Simulation summary

We ran rev-vdW-DF2 on BaGe₂ in R3̄m and found that its average DOS within approximately ±0.2 eV of the Fermi level is 0.225 states/eV per atom and its average Fermi velocity is 4.088 10⁵ m/s.
We ran LDA on NiRuSr in Imma and found that its average DOS within approximately ±0.2 eV of the Fermi level is 1.079 states/eV per atom.
We ran r2SCAN on Al₄Ga₃Sr in P4/mmm and found that its average DOS within approximately ±0.2 eV of the Fermi level is 0.206 states/eV per atom.
When Sc4NbTe4 in C2/m (on the lattice of Sc4SbTe4) is calculated with r2SCAN, the average DOS within approximately ±0.2 eV of the Fermi level is 0.438 states/eV per atom.
We ran r2SCAN on Zr3NbGa2N2 in P3m1 (on the lattice of Ti3NbGa2N2) and found that its average DOS within approximately ±0.2 eV of the Fermi level is 0.394 states/eV per atom.
When VTi₃Si₂ in Cmmm is calculated with AM05, the average DOS within approximately ±0.2 eV of the Fermi level is 0.772 states/eV per atom.
We ran LDA on damiaoite (In₂Pt) and found that its average DOS within approximately ±0.2 eV of the Fermi level is 0.367 states/eV per atom and its average Fermi velocity is 11.70 10⁵ m/s.
We ran LDA on HfWCu4 in F-43m and found that its average DOS within approximately ±0.2 eV of the Fermi level is 1.303 states/eV per atom and its largest atomic spin magnetic moment is 0.000 Bohr magnetons.